Calculated properties

An O atom (bonded to 1 Ga and 3 Zn; 3.62 Å from the defect) at interstitial H (charge +1; as a hydroxyl; nearest metals In at 2.4 Å, In at 2.7 Å, Zn at 2.8 Å, Ga at 2.8 Å and In at 2.9 Å) in amorphous InGaZnO4 was studied in HSE06 on r2SCAN geometries (remark: such values missed their lab check; a learned potential made the glass), where its quadrupole coupling C_Q of ¹⁷O equals -2.56 MHz.
Within r²SCAN, an O atom (bonded to 4 In; 3.31 Å from the defect) at an O vacancy holding one H (charge -1; as H on metal; the missing O was bonded to 1 Ga and 2 Zn; nearest metals In at 1.6 Å, In at 1.8 Å, Zn at 1.9 Å, Zn at 3.5 Å and In at 3.6 Å) in amorphous In-Ga-Zn oxide (In:Ga:Zn = 5:1:3) (remark: such values missed their lab check; a learned potential made the glass; it may ionize in a larger cell; metals trap two of the electrons, and in HSE06 such forms are almost never as stable as charge +1) is found to have a quadrupole coupling C_Q of ¹⁷O of 2.76 MHz and a field-gradient asymmetry η of 0.47.
Within HSE06 on r2SCAN geometries, an O atom (bonded to 1 In and 2 Zn; 3.18 Å from the defect) at an O vacancy (charge +2; the missing O was bonded to 1 In and 3 Zn; nearest metals Zn at 1.9 Å, In at 2.1 Å, Zn at 2.2 Å, Zn at 3.1 Å and Zn at 3.2 Å) in amorphous indium-zinc oxide (1:1 In:Zn) (remark: such values missed their lab check; a learned potential made the glass) is found to have a quadrupole coupling C_Q of ¹⁷O of 5.03 MHz.
An O atom (bonded to 1 In and 2 Ga; 2.90 Å from the defect) at an O vacancy holding two H (charge 0; as two H on metals; the missing O was bonded to 1 In and 2 Ga; nearest metals Ga at 1.9 Å, In at 2.4 Å, In at 3.1 Å, Ga at 3.3 Å and Ga at 3.4 Å) in amorphous In-Ga oxide (In:Ga = 1:2) was studied in LAK on r2SCAN geometries (remark: such values missed their lab check; a learned potential made the glass; includes a lasting rearrangement of the glass), where its quadrupole coupling C_Q of ¹⁷O equals 5.43 MHz.